| Compound | Case | Theory | Remark | Result |
|---|---|---|---|---|
| α-cristobalite SiO2(101) with 4.9 single silanols per nm² | reaction O-AlEt2* + N2H4 → O-AlEt(NHNH2)* + C2H6 (co-reactant's ligand exchange; following O-H* + AlEt3 → O-AlEt2* + C2H6; the grafted Al is bonded to one O and one OH of the surface), 1.63 nm² cell | HSE06-D3(BJ)//r²SCAN+rVV10 with a ωB97M-V cluster correction | r2SCAN+rVV10 missed its lab check on barriers | barrier height ΔE‡ referenced to the adsorbed reactant state 1.00 eV; ΔE‡ relative to separated reactants -0.16 eV; reverse activation barrier Ea,r with respect to the adsorbed products 0.69 eV |
| Si(100)-2×1 surface with one OH and one H per dimer and all OH groups aligned on one side of the row | reaction O-H* + O-Sn(NMe2)3* → (O)2Sn(NMe2)2* + HNMe2 (later ligand exchange; following O-H* + Sn(NMe2)4 → O-Sn(NMe2)3* + HNMe2; the grafted Sn is bonded to one O of the surface), 1.18 nm² cell | r²SCAN+rVV10 | this method missed its lab check on barriers; may be largely strain | reaction barrier 0.33 eV; reverse activation barrier Ea,r with respect to the adsorbed products 0.60 eV; overall activation energy (maximum energy increase from any state to any later state, including desorption) 0.64 eV |
| β-phase Si3N4 (0001) surface functionalized with NH2 at 6.0 groups/nm² and NH at 6.0 groups/nm² | etch step (*N)2(*NH)SiBr + HF(g) → (*N)2(*NH)SiF + HBr(g) (HF replacing Br), 1.50 nm² cell | HSE06-D3(BJ)//r²SCAN+rVV10 | r2SCAN+rVV10 missed its lab check on barriers | ΔE‡ relative to the adsorbed reactants 1.68 eV |
| Br/Ge(100)-(2×1) with Br-Ge-Ge-Br dimers | etch step (*Ge)2GeBr2 + HBr(g) → (*Ge)GeBr3 + *GeH (HBr breaking the Ge-Ge back bond; once the site has reacted with 1 HBr), 1.28 nm² cell | HSE06-D3(BJ)//r²SCAN+rVV10 with a ωB97M-V cluster correction | r2SCAN+rVV10 missed its lab check on barriers; a higher saddle may lie on the way; includes the strain of a crowded layer | ΔE‡ relative to the adsorbed reactants 2.01 eV; E(TS) − E(separated reactants) 1.76 eV; activation energy of the reverse reaction 1.97 eV; overall Ea (max. rise from any state to a later state) 2.01 eV |